{"formula": "rearranged OH-terminated amorphous Al2O3 with 5.4 OH/nm² replaced by Br", "case": "cell area 1.11 nm²", "xc": "rev-vdW-DF2//r²SCAN+rVV10", "remark": "a rebuilt layer, which a real surface needn't reach; one patch of a glass that a learned potential made", "shift of the vacuum level from the unmodified surface, relative to the potential deep in the slab [eV]": 2.59}
{"formula": "initially bare α-quartz SiO2(0001), closed by siloxane bridges, after adsorbing 4.9 HBr per nm²", "case": "1.44 nm² cell", "xc": "rev-vdW-DF2//r²SCAN+rVV10", "remark": "a rebuilt layer, which a real surface needn't reach", "shift of the vacuum level from the unmodified surface, relative to the potential deep in the slab [eV]": -0.75}
{"formula": "wurtzite-structure ZnO (10-10) facet taken from the bare state to a surface loading of 8.9 H atoms per nm²", "case": "cell area 1.34 nm²", "xc": "r²SCAN+rVV10", "shift of the vacuum level from the unmodified surface, relative to the potential deep in the slab [eV]": 0.55}
{"formula": "Cl-adsorbed Si(100) (θ = 5.1 Cl/nm², clean starting surface: p(2×2), buckled dimers)", "case": "cell area 1.18 nm²", "xc": "HSE06//r²SCAN+rVV10", "remark": "r2SCAN+rVV10 missed its lab check on level shifts", "shift of the vacuum level from the unmodified surface, relative to the potential deep in the slab [eV]": 0.65}
{"formula": "initially bare AlN(10-10) surface at HBr coverage of 6.5 nm⁻²", "case": "cell area 0.93 nm²", "xc": "rev-vdW-DF2//r²SCAN+rVV10", "shift of the vacuum level from the unmodified surface, relative to the potential deep in the slab [eV]": 1.90}
{"formula": "reconstructed clean β-Ga2O3(010) surface after adsorption of 10.2 H/nm²", "case": "cell area 1.37 nm²", "xc": "r²SCAN+rVV10", "remark": "a rebuilt layer, which a real surface needn't reach", "shift of the vacuum level from the unmodified surface, relative to the potential deep in the slab [eV]": -1.56}
{"formula": "initially bare amorphous InGaZnO4, after adsorbing 5.2 H per nm²", "case": "1.16 nm² cell", "xc": "RPBE//r²SCAN+rVV10", "remark": "a rebuilt layer, which a real surface needn't reach; one patch of a glass that a learned potential made", "shift of the vacuum level from the unmodified surface, relative to the potential deep in the slab [eV]": -0.89}
{"formula": "surface obtained by adsorbing 2.5 HBr per nm² on bare a-HfO2", "case": "cell area 1.20 nm²", "xc": "rev-vdW-DF2//r²SCAN+rVV10", "remark": "a rebuilt layer, which a real surface needn't reach; one patch of a glass that a learned potential made", "shift of the vacuum level from the unmodified surface, relative to the potential deep in the slab [eV]": 0.03}
{"formula": "H-adsorbed Ge(100) (θ = 3.1 H/nm², clean starting surface: p(2×2), buckled dimers)", "case": "cell area 1.28 nm²", "xc": "rev-vdW-DF2//r²SCAN+rVV10", "remark": "r2SCAN+rVV10 missed its lab check on level shifts", "shift of the vacuum level from the unmodified surface, relative to the potential deep in the slab [eV]": 0.01}
{"formula": "initially bare Si0.5Ge0.5(100), with buckled dimers (p(2×2)), after adsorbing 9.8 F per nm²", "case": "cell area 1.23 nm²", "xc": "r²SCAN+rVV10", "remark": "a rebuilt layer, which a real surface needn't reach; one random arrangement of the alloy; this method missed its lab check on level shifts", "shift of the vacuum level from the unmodified surface, relative to the potential deep in the slab [eV]": 0.87}
{"formula": "rearranged form of amorphous Si3N4 with F and NH, after replacing 0.9 N per nm² by 3 F each", "case": "cell area 1.16 nm²", "xc": "RPBE//r²SCAN+rVV10", "remark": "one patch of a glass that a learned potential made", "shift of the vacuum level from the unmodified surface, relative to the potential deep in the slab [eV]": 0.25}
{"formula": "initially bare α-MoO3(010), after adsorbing 5.4 HF per nm²", "case": "1.29 nm² cell", "xc": "RPBE//r²SCAN+rVV10", "remark": "a rebuilt layer, which a real surface needn't reach; the slab may be too thin", "shift of the vacuum level from the unmodified surface, relative to the potential deep in the slab [eV]": -0.79}
{"formula": "F-terminated rutile SnO2(110) (terminal fluorine 4.7 nm⁻², bridging fluorine 4.7 nm⁻²) with HF then adsorbed at a coverage of 1.6 nm⁻²", "case": "cell area 1.29 nm²", "xc": "r²SCAN+rVV10", "remark": "sensitive to the slab's thickness", "shift of the vacuum level from the unmodified surface, relative to the potential deep in the slab [eV]": -0.01}
{"formula": "originally bare rutile-type TiO2(110) slab with 1.7 O nm⁻² removed and 2 F added in place of each", "case": "cell area 1.15 nm²", "xc": "HSE06//r²SCAN+rVV10", "remark": "a rebuilt layer, which a real surface needn't reach; sensitive to the slab's thickness", "shift of the vacuum level from the unmodified surface, relative to the potential deep in the slab [eV]": 0.66}
{"formula": "OH-covered m-ZrO2(-111) with 4.5 nm⁻² bridge-bonded OH, after one-for-one Br-for-OH exchange of 4.5 OH nm⁻²", "case": "cell area 1.33 nm²", "xc": "rev-vdW-DF2//r²SCAN+rVV10", "shift of the vacuum level from the unmodified surface, relative to the potential deep in the slab [eV]": 1.54}
{"formula": "2D MoS2 (one monolayer thick) after uptake of 11.5 O atoms per nm²", "case": "cell area 1.40 nm²", "xc": "RPBE//r²SCAN+rVV10", "remark": "a rebuilt layer, which a real surface needn't reach", "shift of the vacuum level from the unmodified surface, relative to the potential deep in the slab [eV]": 1.19}